Computed values

formula  space group  functional  formation energy [eV/atom]
TiMoWO9  P4mm  r²SCAN  -2.04
TeSe2  #92  rev-vdW-DF2  0.12